First-principles data

crystal; symmetry; system; method; remark; E_vac − EF [eV]; experimental value
RuZn4(110); #87; 17.7 Å thick film; BLYP; -; 3.3; -
RhPt3Pd3; R-3; (10-11) surface, 11.4 Å film; DFT (PBEsol); -; 5.4; -
IrZn8(100); #139; 4.1 Å thick film; HISS; -; 4.0; -
MgIrGe; P4/nmm; (100) surface, 6.1 Å film; HSE06 hybrid DFT; -; 4.4; -
NiAu4(101); #87; 10.0 Å thick film; DFT (PBEsol); -; 5.1; -
hcp Al; P63/mmc; (10-11) surface, 15.3 Å film; DFT (PBEsol); -; 4.2; Al (α-Al, fcc, Fm-3m): work function 4.28 eV
V8Pt; -; (101)-oriented film, film thickness ~11 Å, {310}-oriented with respect to the parent cubic axes; HSE06 hybrid DFT; doubtful: this k-mesh is coarse for a metal; 3.7; -
BaPtGa3; -; (100)-oriented film, ~11 Å thick, outermost Ga replaced by Ge; DFT (PBEsol); -; 3.7; -